Simulation summary

Within r²SCAN+U, CuNbO₃F in P1̄ is found to have a free path beyond which half of the heat is carried at 300 K by the Boltzmann equation in r2SCAN+U of 26.7 nm and a share of the heat-carrying phonons' scattering that is by four-phonon collisions at 300 K by the Boltzmann equation in r2SCAN+U of 11.3 %.
Within r²SCAN+U, CdZn3Ni4Pd2Pt2O16 in Pmm2 is found to have a free path beyond which half of the heat is carried at 300 K by the Boltzmann equation in r2SCAN+U of 151.5 nm, a share of the heat-carrying phonons' scattering that is by four-phonon collisions at 300 K by the Boltzmann equation in r2SCAN+U of 4.8 % and a share of the lattice thermal conductivity in r2SCAN+U at 300 K that is left in grains of 50 nm of 33 %.
Within r²SCAN+U, double perovskite barium manganese tungstate is found to have a free path beyond which half of the heat is carried at 300 K by the Boltzmann equation in r2SCAN+U of 11.9 nm and a share of the heat-carrying phonons' scattering that is by four-phonon collisions at 300 K by the Boltzmann equation in r2SCAN+U of 13.8 %.
Within r²SCAN+U, NiV₃O₈ in P1 is found to have a free path beyond which half of the heat is carried at 300 K by the Boltzmann equation in r2SCAN+U of 32.4 nm and a share of the heat-carrying phonons' scattering that is by four-phonon collisions at 300 K by the Boltzmann equation in r2SCAN+U of 6.4 %.